First-principles data

* IrFe3Nb2 (space group P63/mmc): r2SCAN Bader partial charge averaged over Nb sites 1.02 e, Bader partial charge averaged over Fe sites -0.10 e, Bader partial charge averaged over Ir sites -1.73 e
* CoV3P6O24 (space group P1): r2SCAN+U Bader partial charge averaged over Co sites 1.96 e, Bader partial charge averaged over V sites 2.51 e, Bader partial charge averaged over P sites 3.90 e, Bader partial charge averaged over O sites -1.37 e
* Co3Ti3Te2O16 (space group Cm): r2SCAN+U Bader partial charge averaged over Co sites 1.54 e, Bader partial charge averaged over Ti sites 2.38 e, Bader partial charge averaged over Te sites 3.43 e, Bader partial charge averaged over O sites -1.16 e
* ZnIr3La2Ge4 (space group P-4m2): r2SCAN Bader partial charge averaged over La sites 1.61 e, Bader partial charge averaged over Ir sites -1.23 e, Bader partial charge averaged over Zn sites 0.21 e, Bader partial charge averaged over Ge sites 0.07 e
* C20H17GeN (space group P-1): r2SCAN+rVV10 Bader partial charge averaged over N sites -1.31 e, Bader partial charge averaged over H sites 0.06 e, Bader partial charge averaged over Ge sites 1.58 e, Bader partial charge averaged over C sites -0.07 e
* SiTe (space group Cm): r2SCAN+rVV10 Bader partial charge averaged over Si sites 0.51 e, Bader partial charge averaged over Te sites -0.51 e
* Co3VP4O16 (space group Pm): r2SCAN+U Bader partial charge averaged over Co sites 1.72 e, Bader partial charge averaged over V sites 2.28 e, Bader partial charge averaged over P sites 3.87 e, Bader partial charge averaged over O sites -1.43 e
* HfGaCl5 (space group C2/c): r2SCAN+rVV10 Bader partial charge averaged over Ga sites 0.80 e, Bader partial charge averaged over Hf sites 2.49 e, Bader partial charge averaged over Cl sites -0.66 e
* NiYBC (space group P4/nmm): r2SCAN Bader partial charge averaged over Y sites 1.88 e, Bader partial charge averaged over Ni sites -0.14 e, Bader partial charge averaged over B sites 0.51 e, Bader partial charge averaged over C sites -2.25 e
* RhCrO4 (space group Cmmm): r2SCAN+U Bader partial charge averaged over Cr sites 2.05 e, Bader partial charge averaged over Rh sites 1.74 e, Bader partial charge averaged over O sites -0.95 e
* Ni12Y2P7 (space group P-3): r2SCAN Bader partial charge averaged over Y sites 1.72 e, Bader partial charge averaged over Ni sites 0.09 e, Bader partial charge averaged over P sites -0.65 e
* GaAu4Ba2Si3 (space group P-4m2): r2SCAN Bader partial charge averaged over Ba sites 1.29 e, Bader partial charge averaged over Au sites -0.94 e, Bader partial charge averaged over Ga sites 0.40 e, Bader partial charge averaged over Si sites 0.26 e
* Y2MgNi3Ge4 (space group P-4m2): r2SCAN Bader partial charge averaged over Y sites 1.72 e, Bader partial charge averaged over Mg sites 1.57 e, Bader partial charge averaged over Ni sites -0.61 e, Bader partial charge averaged over Ge sites -0.80 e
* Ga5Ta6 (space group P63/mmc): r2SCAN Bader partial charge averaged over Ta sites 0.59 e, Bader partial charge averaged over Ga sites -0.70 e
* PdNi2Mg3 (space group P4/mmm): r2SCAN Bader partial charge averaged over Mg sites 1.57 e, Bader partial charge averaged over Ni sites -1.55 e, Bader partial charge averaged over Pd sites -1.60 e
* NiBiAc2O6 (space group C2/m): r2SCAN+U Bader partial charge averaged over Bi sites 2.09 e, Bader partial charge averaged over Ni sites 1.32 e, Bader partial charge averaged over Ac sites 2.28 e, Bader partial charge averaged over O sites -1.33 e
* KTlIn2Cl8 (space group I-4): r2SCAN+rVV10 Bader partial charge averaged over K sites 0.88 e, Bader partial charge averaged over Tl sites 0.79 e, Bader partial charge averaged over In sites 1.70 e, Bader partial charge averaged over Cl sites -0.63 e
* Au2Gd5Sb (space group I4/mcm): r2SCAN Bader partial charge averaged over Gd sites 1.19 e, Bader partial charge averaged over Au sites -1.96 e, Bader partial charge averaged over Sb sites -2.04 e
* ThAgRbS3 (space group Cmcm): r2SCAN+rVV10 Bader partial charge averaged over Rb sites 0.83 e, Bader partial charge averaged over Ag sites 0.25 e, Bader partial charge averaged over Th sites 2.34 e, Bader partial charge averaged over S sites -1.14 e
* Ga2ZnAu6 (space group C2/m): r2SCAN Bader partial charge averaged over Au sites -0.34 e, Bader partial charge averaged over Zn sites 0.60 e, Bader partial charge averaged over Ga sites 0.72 e
* BiPd2Mg8 (space group C2/m): r2SCAN Bader partial charge averaged over Mg sites 1.38 e, Bader partial charge averaged over Pd sites -4.27 e, Bader partial charge averaged over Bi sites -2.47 e
* V3Y2O9 (space group P21): r2SCAN+U Bader partial charge averaged over Y sites 2.25 e, Bader partial charge averaged over V sites 2.20 e, Bader partial charge averaged over O sites -1.23 e
* RaCl2·2H2O (space group P21/c): r2SCAN Bader partial charge averaged over Ra sites 1.70 e, Bader partial charge averaged over O sites -1.26 e, Bader partial charge averaged over H sites 0.61 e, Bader partial charge averaged over Cl sites -0.80 e
* Al7Pd5Y (space group Imm2): r2SCAN Bader partial charge averaged over Y sites 1.69 e, Bader partial charge averaged over Pd sites -1.99 e, Bader partial charge averaged over Al sites 1.18 e